Simulation summary

An O atom (bonded to 2 In, 1 Ga and 1 Zn; 3.54 Å from the defect) at an O vacancy holding one H (charge +1; as H on metal; the missing O was bonded to 2 In and 1 Zn; nearest metals In at 1.9 Å, In at 2.0 Å, In at 3.2 Å, Zn at 3.4 Å and In at 3.4 Å) in InGaZnO₄ in a low-density amorphous state at 5.53 g/cm³ was studied in HSE06 on r²SCAN geometries (remark: such values missed their lab check; a learned potential made the glass; includes a lasting rearrangement of the glass), where its ¹⁷O NMR quadrupolar coupling parameter C_Q equals 2.23 MHz.